Computed values

[optB88-vdW] Nb (No. 194), substitutional vanadium (16-fold site), 1 out of 36 (remark: doubtful: it includes the strain energy of another functional's geometry): substitution energy E_sub = 1.13 eV